Calculated properties

compound & functional & remark & result \\
\hline
cubic ZnS(110)/monoclinic Al2O3(100) & r2SCAN+rVV10 & - & work of separation W_sep 0.357 J/m²; d_min (film–substrate) 2.24 Å; interface dipole barrier 0.319 eV \\
cubic SrTiO3(110)/orthorhombic Bi2SiO5(110) & r2SCAN+rVV10 & - & work of separation W_sep 1.14 J/m²; d_min (film–substrate) 2.10 Å; interface dipole barrier 0.950 eV \\
SiO2(001) [P41212]/t-ZrO2(100), fit 3 & r2SCAN+rVV10 & - & work of separation W_sep 2.51 J/m²; d_min (film–substrate) 1.64 Å; interface dipole barrier 3.22 eV \\
P21/c TaON(100) on Pca21 ZrO2(100) & r2SCAN+rVV10 & - & work of separation W_sep 3.05 J/m²; d_min (film–substrate) 2.03 Å; interface dipole barrier 0.692 eV \\
hexagonal TaS2(0001)/fluorite-type PtIn2(111) & r2SCAN+rVV10 & - & work of separation W_sep 1.07 J/m²; d_min (film–substrate) 2.56 Å; contact potential difference (CPD) 1.91 eV \\
HfO2(110) (polar orthorhombic hafnia structure) with a Hf(0001) overlayer & r2SCAN+rVV10 & this method failed a lab check: a work of adhesion's change between two substrates & work of separation W_sep 2.37 J/m²; W_adh (upper limit 2 × metal surface energy) 2.37 J/m²; contact angle 84.5 ° \\
cubic RbF(100)/rhombohedral RbTbS2(10-11) & r2SCAN+rVV10 & - & work of separation W_sep 0.247 J/m²; d_min (film–substrate) 2.61 Å; interface dipole barrier 0.213 eV \\
B1 MgO(100)/orthorhombic Ba2ZnAs2(010) & r2SCAN+rVV10 & - & work of separation W_sep 0.498 J/m²; d_min (film–substrate) 2.98 Å; interface dipole barrier 0.0883 eV \\